Task: estimate the LDA result for a (001) slab of Tl₂HgGeTe₄ (space group No. 121) (film 10.5 angstroms in thickness).
Answer: work function 5.0 eV

Q: What does AM05+U give for Ta_{Ge} in chalcopyrite zinc germanium diarsenide (sublattice concentration 1/8)?
A: The net spin moment of the cell is 0.926 μB and the largest spin moment on one atom is 0.458 μB.

Task: estimate the GGA-PBEsol result for a neutral Mn-on-Ni antisite in Mn3Fe3Ni (space group R3m) (28-atom cell) (remark: doubtful).
Answer: density of states within about 0.4 eV of the Fermi level 1.202 states/eV per atom, spin polarisation near the Fermi level 12.18 %, net spin moment of the cell 29.51 μB and largest spin moment on one atom 2.250 μB

Q: What does OFR2 give for a (110) slab of WPt₅Zn₄ (space group No. 123) (film 7.9 angstroms in thickness) (remark: doubtful: it includes the strain energy of another functional's geometry)?
A: The surface energy is 2.1 J/m2.

Task: estimate the r2SCAN+rVV10 result for HfGeO₄ (hafnium germanate) (space group No. 14).
Answer: mean electron effective mass 0.45 m_e

Task: estimate the GGA-PBEsol result for MgAg₂In (space group No. 225).
Answer: volume 18 Å³/atom

Task: estimate the HSE result for K₄Ag₂Au₂Se₃S (space group No. 44).
Answer: energy of mixing from K2AgAuS2 and K2AgAuSe2 in the P-6m2 structure 0.827 meV/atom

Task: estimate the HSE result for Bi_{Sn} (next to 4 In, 6 Mg and 2 Sn) in Mg₃In₂Sn₃ (space group No. 2) (sublattice concentration 1/12) (remark: doubtful: the cells may differ in a second way, such as a distortion that only some of them made, so their differences needn't come from the stated change).
Answer: density of states within about 0.4 eV of the Fermi level 0.359 states/eV per atom